Computed values

| compound | symmetry | system | functional | remark | result |
|---|---|---|---|---|---|
| TiWPt2Si4 | P4/mmm | - | AM05 | - | DOS within ~0.4 eV of EF 0.482 states/eV per atom |
| Ga₂Al₂PAs₃ | Pmm2 | - | r2SCAN meta-GGA | - | cell length a 3.975 Å; cell parameter along the b axis 7.952 Å; unit cell dimension c 5.616 Å |
| HfZr₂TiN₄ (112̄0) surface | P6̄m2 | thickness t = 4.6 Å | r2SCAN meta-GGA | - | mean distance to the closest neighbouring atom 2.058 Å; geometric slab thickness excluding atomic radii 3.042 Å; minimum nearest-neighbour distance 1.936 Å |
| Ti₂V₂AlN₃ | P6₃/mmc | - | OFR2 | doubtful: it includes the strain energy of another functional's geometry | formation energy -1.45 eV/atom |
| RbMgBi | P4/nmm | neutral point defect V_{Bi}, 24-atom supercell, referenced to the pure elements | SevenNet-0 (machine-learned potential) | - | defect formation energy 1.55 eV |
| CaFe₂SiP | I4mm | neutral point defect V_{Ca}, calculated in a cell of 25 atoms | MS1 | doubtful: the cells may be in different spin or electronic states, so their differences needn't come from the stated change | DOS within ~0.4 eV of EF 0.347 states/eV per atom; M_tot per cell 9.738 μ_B |
| LN-type ZnSnO₃ | - | - | r2SCAN meta-GGA | - | cell volume per atom 11.2 Å³/atom |
| BaMg₉Al₃ | C2/m | point defect Zn_{Mg} (10-fold site), 1/36 substitution | HSEsol | - | DOS within ~0.4 eV of EF 0.354 states/eV per atom |
| CaY₂Pd | P4/mmm | neutral point defect V_{Ca}, calculated in a cell of 32 atoms | HSE06 hybrid DFT | - | DOS within ~0.4 eV of EF 0.807 states/eV per atom |
| CoNi₃Cu₂ (100) surface | Pmn2₁ | thickness t = 6.2 Å | HSE03 | doubtful | electron work function 4.26 eV |
| La₄Ni₃Bi₈ | P4̄m2 | point defect Sn_{Bi} (site 2 of 4), 1/16 substitution | r2SCAN meta-GGA | - | DOS within ~0.4 eV of EF 0.649 states/eV per atom |
| In7GaAs5Sb3 | R3m | neutral In-on-As antisite (site 2 of 5), 48-atom cell, from the pure elements | r²SCAN+rVV10 | doubtful: it includes the strain energy of another functional's geometry | defect formation energy 2.14 eV |